excess W atom in non-crystalline Ni$_{55}$W$_{45}$, optimized from starting points in the largest free-volume pockets, avg. over sites by r2SCAN (remark: not checked against measurements; a learned potential made the glass) → insertion energy relative to bulk W 1.15 eV, solution energy at the easiest hop's saddle against bulk W 3.17 eV
low quartz (SiO$_{2}$), substitutional N on the O site next to a Li interstitial, charge -1, spin 1/2, about C1 symmetry, nucleus: Si with 4 O at 1.66 to 1.74 Å, with the most spin by DD-PBE0 on HSE06 geometries (remark: this charge is never the stable one; the isotropic part lacks core polarization) → ²⁹Si isotropic hyperfine coupling constant -986 MHz, anisotropic part b of the silicon-29 hyperfine interaction (where A∥ = a + 2b) -40.3 MHz
TiSi$_{2}$ [Cmcm], freestanding 4.28 nm thick membrane with (010) surface orientation, made, 31 atomic layers thick, Si surface and Ti subsurface layers 1.99 Å apart on each side before relaxation, [100] transport at 300 K, resolved by projection onto atom-centered spheres by r2SCAN → relative contribution of atomic layer 7 from the top (titanium) to the ballistic conductance 6.3 %, relative contribution of atomic layer 8 from the top (silicon) to the ballistic conductance 0.5 %, relative contribution of atomic layer 9 from the top (silicon) to the ballistic conductance 0.5 %, relative contribution of atomic layer 10 from the top (titanium) to the ballistic conductance 5.3 %, relative contribution of atomic layer 11 from the top (silicon) to the ballistic conductance 1.2 %, relative contribution of atomic layer 12 from the top (titanium) to the ballistic conductance 5.7 %
interstitial H near the interface of SiO2 on 4H-SiC(11-20), 2.2 Å into the amorphous SiO2 from interface 1, bonded to 1 O at charge +1, bonded to 1 O at charge -1 by TASK (remark: one site in one model; includes a wider rearrangement of the stack; the defect moves or rebonds away from this site; the H stays a proton, with its electrons on the stack's own atoms; its depth differs with its charge; the same calculation in HSE06 missed its lab check) → thermodynamic transition level ε(+1/-1) relative to the 4H-SiC valence band maximum 2.59 eV